Computed values

[r²SCAN] amorphous InGaZnO4 cooled from the melt at 3 K/ps, O atom (bonded to 1 In, 1 Ga and 2 Zn; 3.89 Å from the defect) at interstitial H (charge +1; as a hydroxyl; nearest metals In at 2.5 Å, In at 2.7 Å, In at 2.7 Å, Zn at 2.7 Å and Ga at 2.7 Å) (remark: not checked against measurements; a learned potential made the glass; without the cell's charged background, about 0.2 eV higher per unit of positive charge; with the core hole its sign may differ): initial-state contribution to the O 1s binding energy shift from the average over O atoms in the defect-free film = 0.26 eV, O 1s binding energy shift without final-state effects, relative to the same atom in the absence of the defect = 0.12 eV
[r²SCAN] a-In–Ga–Zn–O with cation ratio In:Ga:Zn = 5:1:3, O atom (bonded to 1 In, 1 Ga and 1 Zn; 3.03 Å from the defect) at interstitial H (charge -1; as H on metal; nearest metals In at 1.8 Å, In at 2.3 Å, In at 2.4 Å, Zn at 2.7 Å and In at 3.4 Å) (remark: not checked against measurements; a learned potential made the glass; usually not the lowest form at this charge; includes a lasting rearrangement of the glass; without the cell's charged background, about 0.2 eV higher per unit of positive charge; with the core hole its sign may differ): initial-state contribution to the O 1s binding energy shift from the average over O atoms in the defect-free film = -0.68 eV, O 1s binding energy shift without final-state effects, relative to the same atom in the absence of the defect = -0.04 eV
[r²SCAN] a-In–Ga–Zn–O with cation ratio In:Ga:Zn = 10:1:1, O atom (bonded to 4 In; 3.14 Å from the defect) at an O vacancy holding two H (charge 0; as two H on metals; the missing O was bonded to 4 In; nearest metals In at 2.1 Å, In at 2.2 Å, In at 2.3 Å, In at 2.3 Å and In at 3.4 Å) (remark: not checked against measurements; a learned potential made the glass; with the core hole its sign may differ): initial-state contribution to the O 1s binding energy shift from the average over O atoms in the defect-free film = 0.40 eV, O 1s binding energy shift without final-state effects, relative to the same atom in the absence of the defect = 0.01 eV
[r²SCAN] a-In–Ga–Zn–O with cation ratio In:Ga:Zn = 3:1:2, O atom (bonded to 2 In and 1 Zn; 3.21 Å from the defect) at an O vacancy holding one H (charge +1; as H on metal; the missing O was bonded to 3 In; nearest metals In at 2.0 Å, In at 2.0 Å, In at 2.2 Å, Ga at 3.5 Å and Zn at 3.7 Å) (remark: not checked against measurements; a learned potential made the glass; without the cell's charged background, about 0.2 eV higher per unit of positive charge; with the core hole its sign may differ): initial-state contribution to the O 1s binding energy shift from the average over O atoms in the defect-free film = -0.10 eV, O 1s binding energy shift without final-state effects, relative to the same atom in the absence of the defect = 0.17 eV